compound & system & functional & remark & ΔE$_{vac}$ relative to the adsorbate-free surface [eV] \\
\hline
low-cristobalite SiO$_2$ (101) facet terminated by single silanols at 4.9/nm² & adsorbed product of the step O-H* + B2H6 → O-B2H5* + H2, 0.61 nm⁻² coverage & r2SCAN on r2SCAN+rVV10 geometries & the product may have lower forms & 0.01 \\
amorphous HfO$_2$ with 6.7 OH groups/nm² & reacted SiCl4 (split into Cl3Si (on O) and Cl (on Hf)), 0.84 nm⁻² coverage & r2SCAN on r2SCAN+rVV10 geometries & one small patch, and a learned potential made the glass; other products may be lower & 0.28 \\
bare α-Al2O3(0001) & reacted Si2H6 (split into H5Si2 (on O) and H (on Al)), coverage 0.73 per nm² & r2SCAN on r2SCAN+rVV10 geometries & other products may be lower & -0.13 \\
hydroxylated m-ZrO$_2$(001) at a bridging OH coverage of 7.5 nm⁻² & adsorbed product of the step O-H* + MoO2Cl2 → O-MoO2Cl* + HCl, 0.93 nm⁻² coverage & r2SCAN on r2SCAN+rVV10 geometries & the product may have lower forms & 0.68 \\
bare a-InGaZnO$_4$ & reacted HF (split into F (on In and Zn) and H (on O)), 0.86 nm⁻² coverage & r2SCAN on r2SCAN+rVV10 geometries & one small patch, and a learned potential made the glass; other products may be lower & -0.82 \\
clean (100) surface of silicon with p(2×2) ordering of buckled dimers & reacted ClF3 (split into Cl (on Si) and 3 × F (on Si)), 0.85 nm⁻² coverage & r2SCAN on r2SCAN+rVV10 geometries & other products may be lower & 0.56 \\
β-Si$_3$N$_4$ (0001) with surface densities of 6.0 nm⁻² for NH$_2$ and 6.0 nm⁻² for NH & adsorbed product of the step N-H* + HfI4 → N-HfI3* + HI, 0.67 nm⁻² coverage & r2SCAN on r2SCAN+rVV10 geometries & the product may have lower forms & 2.09 \\